* Sc4BiPTe2 (P2/m, #10): DFT-r2SCAN unscreened Drude ħω_p 3.07 eV, minimum unscreened plasma energy over polarizations 2.48 eV, lowest plasmon energy ħω_pl 16.48 eV, absorptance averaged over the solar spectrum in the opaque limit 61 %, VLT (10 nm film) 43 %, width of the photon-energy range with hyperbolic dispersion 0.08 eV
* τ-boride Ta2Ni21B6: DFT-r2SCAN number of electrons in occupied 5d states per Ta atom 4.0, mean energy of the filled tantalum 5d states measured from the Fermi level -3.46 eV, number of electrons in occupied 3d states per Ni atom 8.8, mean energy of the filled nickel 3d states measured from the Fermi level -2.31 eV, number of electrons in occupied 2p states per B atom 2.8, mean energy of the filled boron 2p states measured from the Fermi level -4.89 eV
* KLaTeSe (R3m, #160): r2SCAN+rVV10 E_form -1.91 eV per atom
* Rb6InP3S14 (C2/c, #15): r2SCAN+rVV10 ⟨V_Bader⟩(Rb) 28.1 Å³, ⟨V_Bader⟩(In) 15.9 Å³, ⟨V_Bader⟩(P) 9.9 Å³, ⟨V_Bader⟩(S) 31.9 Å³
* Mn-Co-Ni compound MnCoNi14 (Amm2, #38): DFT-r2SCAN principal component of the electric field gradient at the manganese site 0.44 ×10²¹ V/m², manganese electric field gradient (EFG) asymmetry parameter 0.89, absolute value of the nuclear quadrupole coupling constant of manganese 3.51 MHz, highest zero-field quadrupole resonance frequency of the Mn nuclei 0.944 MHz, principal component of the electric field gradient at the cobalt site -4.74 ×10²¹ V/m², cobalt electric field gradient (EFG) asymmetry parameter 0.38
* strontium antimonide (Sr2Sb3) (P2_1/c, #14): r2SCAN+rVV10 ⟨V_Bader⟩(Sr) 20.9 Å³, ⟨V_Bader⟩(Sb) 41.3 Å³
* LaSc2Zr (R3m): DFT-r2SCAN total magnetic moment per atom 0.00 μB/atom
* Sc-Zr compound ScZr3 (Imm2, #44): DFT-r2SCAN scandium 3d density of states at the Fermi energy per eV per scandium atom 0.62, zirconium 4d density of states at the Fermi energy per eV per zirconium atom 0.70
* rubidium potassium copper arsenide (RbK4CuAs2) (P6_3/mmc, #194): r2SCAN+rVV10 average Rb Bader charge 0.70 e, average K Bader charge 0.72 e, average Cu Bader charge -0.27 e, average As Bader charge -1.65 e
* Sc-Cu-Au compound ScCuAu4 (P4/mmm, #123): DFT-r2SCAN total DOS at the Fermi energy calculated with SOC 0.36 per eV per atom
* Cu-Zn-Ga compound Cu5ZnGa2 (I4/mmm, #139): DFT-r2SCAN elastic stiffness constant C11 186 GPa, elastic stiffness constant C12 93.5 GPa, elastic stiffness constant C13 138 GPa, elastic stiffness constant C33 144 GPa, elastic stiffness constant C44 87.5 GPa, elastic stiffness constant C66 57.9 GPa
* PbTi(PO4)2 (C2/c): DFT-r2SCAN principal component of the electric field gradient at the phosphorus site -2.30 ×10²¹ V/m², phosphorus electric field gradient (EFG) asymmetry parameter 0.29
* Ag4Bi3InS8 (R-3m): DFT-r2SCAN nearest-neighbour In–S distance 2.70 Å, nearest-neighbour Ag–S distance 2.75 Å, nearest-neighbour Bi–S distance 2.82 Å
* iron oxide (Fe8O9) (P-1, #2): r2SCAN+U electron effective mass m_e* along the a direction 13 m_0
* strontium calcium silver nitride (Sr2CaAgN) (P4/mmm, #123): r2SCAN+rVV10 real part of the dielectric function at 633 nm 2.7, imaginary part of the dielectric constant at a wavelength of 633 nm 3.8
* Ba6AgTe2I3 (C2/m): r2SCAN+rVV10 principal component of the electric field gradient at the silver site -0.57 ×10²¹ V/m², silver electric field gradient (EFG) asymmetry parameter 0.22, principal component of the electric field gradient at the tellurium site 3.27 ×10²¹ V/m², tellurium electric field gradient (EFG) asymmetry parameter 0.06